* C16H10ZnN4O2 (space group P-1): DD-RSH-CAM computed minimum direct band gap 4.730 eV
* SrPbCr2O8 (space group I-4m2): GGA-PBEsol computed minimum direct band gap 2.583 eV
* PbBPO5 (space group P3121), +2.4% biaxial strain in the (10-10) plane: HSE06 computed minimum direct band gap 5.927 eV, optical transition energy (median) 11.61 eV
* ScInAl2O6 (space group P-3m1): PBE0 computed minimum direct band gap 5.537 eV
* C2H8CaN2O4Te2 (space group P21/c), at 8 GPa: revM11 computed minimum direct band gap 9.045 eV
* KBaP (space group F-43m), (110) in-plane biaxial strain of +1.2%: QSGW computed minimum direct band gap 2.529 eV
* rhombohedral perovskite lanthanum aluminate, applied [1-100]–[11-20] shear of +2.4%: r²SCAN0 computed minimum direct band gap 6.330 eV [experiment: unstrained LaAlO3 (perovskite, R-3c): band gap 5.6 eV]
* CaZnCdWO6 (space group R3): HSE06 computed minimum direct band gap 4.547 eV, optical transition energy (median) 9.313 eV